## Mn12Si5 (R32)
DFT (r2SCAN) results
total magnetic moment per atom: 2.23 Bohr magnetons per atom

## Zr2SiGeO8 (Pmma)
SevenNet-0 (machine-learned potential) results
ΔH$_f$: -2.62 eV per atom

## triclinic C$_6$H$_{16}$CoN$_{10}$O$_8$ (P$\bar{1}$), +3.6% biaxial strain in the (001) plane
PBEsol+DMFT results
maximum dynamically screened moment of a d shell in the paramagnetic state: 2.886 Bohr magnetons
largest instantaneous d-shell magnetic moment: 2.905 Bohr magnetons

## orthorhombic Ge$_2$Ni$_4$Si$_2$Zr$_3$ (Immm), +1% biaxial strain in the (010) plane
DFT-PBEsol results
DOS near E$_F$ (about ±0.4 eV): 0.416 states/eV per atom
E$_{strained}$ − E$_{unstrained}$: 3.128 meV/atom
avg. in-plane stress (+ = tension): 3.314 GPa

## D8m pentamolybdenum trisilicide, at 4 GPa
DFT-PBEsol results
DOS near E$_F$ (about ±0.4 eV): 0.637 states/eV per atom

## orthorhombic Co$_6$Ta$_5$W (Immm), on the lattice of Ta5WMo6
DFT-PBEsol results
DOS near E$_F$ (about ±0.4 eV): 1.140 states/eV per atom
spin polarisation of the electronic states near the Fermi level: -18.40 %
max. atomic spin moment m$_s$: 1.579 Bohr magnetons

## Cu2CoCl4 (I-42m)
hybrid DFT (HSE06) results
remark: doubtful: two programs disagree under PBEsol
calculated band-gap energy: 2.99 eV

## tetragonal CSi$_7$ (P$\bar{4}$m2), +1.5% uniaxial strain along [110]
DFT (r2SCAN) results
V/N: 17.5 A^3/atom

## trigonal CuO$_2$Zn (P3m1)
DFT (LDA) results
DOS near E$_F$ (about ±0.2 eV): 0.703 states/eV per atom
average band velocity magnitude at E$_F$: 2.098 10⁵ m/s

## cubic Ba$_2$CdO$_6$Se (Fm$\bar{3}$m)
hybrid DFT (HSE06) results
ν$_H$: 0.281
longitudinal wave speed c$_L$ in a polycrystal: 5.606 km/s
transverse sound velocity v$_t$ of the polycrystalline aggregate: 3.095 km/s
elastic Debye temperature θ$_D$: 430.1 K

## cubic AlRh$_2$Ti (Fm$\bar{3}$m)
MACE-MPA-0 (machine-learned potential) results
G$_H$: 45.59 GPa
VRH Young's modulus: 126.8 GPa
elastic tensor component C$_{11}$: 213.5 GPa
elastic tensor component C$_{12}$: 184.2 GPa
elastic tensor component C$_{44}$: 92.86 GPa
ν$_H$: 0.391

## monoclinic calcium dicarbide-II, on the lattice of EuC2
hybrid DFT (HSE06) results
remark: doubtful: the cell isn't fully relaxed
calculated band-gap energy: 3.65 eV